Computed values

r2SCAN+rVV10 predicts that the LiBr(100)/Bi₂TeO₆(010) interface has an ideal work of separation of 0.792 J/m2, a d_min (film–substrate) of 1.94 Å and a dipole potential step across the interface of -0.614 eV.
r2SCAN+rVV10 gives the Ga₂AsP(112) [zincblende (110)]/Bi₂SiO₅(110) interface an ideal work of separation of 1.24 J/m2, a d_min (film–substrate) of 1.89 Å and a dipole potential step across the interface of 1.82 eV.